First-principles data

Compound	Symmetry	measured	Method	Calculated band gap E$_g$ [eV]
lithium aluminum nitride (Li$_3$AlN$_2$)	I-42d	Li3AlN2 (cubic, Ia-3): band gap 4.4 eV	hybrid DFT (HSE06)	4.00
In$_2$Ba$_3$S$_5$Cl$_2$	I4/mmm	-	hybrid DFT (HSE06)	0.16
Fe$_2$SrOS$_2$	Pmmn	-	r2SCAN+rVV10	0.46
Ca2MnGaO5	Ima2	-	DFT (r2SCAN)	0.00
Pt$_2$HgI$_6$	P2$_1$/c	-	hybrid DFT (HSE06)	2.41
Y2Be2O5	P-1	-	hybrid DFT (HSE06)	5.67
pyrite-type osmium ditelluride	-	-	hybrid DFT (HSE06)	0.48
VCrFe$_2$O$_6$	R3	-	DFT (r2SCAN)	0.21
Hg3O2I	C2/m	-	hybrid DFT (HSE06)	1.73
TlBO$_3$	R-3c	-	r2SCANh	2.09
PdIrMn$_2$	P4/mmm	-	DFT-PBE	0.00
NbCsS$_3$	P6$_3$mc	-	hybrid DFT (HSE06)	1.12
barium zinc oxide (BaZnO$_2$)	I-42d	-	HSEsol	4.01
PdNiTe	Pnma	-	DFT (r2SCAN)	0.00
Rb$_3$As$_7$	Cm	-	DD-r2SCANH with spin-orbit coupling	2.65
AlLiRb$_2$F$_6$	R-3m	-	hybrid DFT (HSE06)	9.97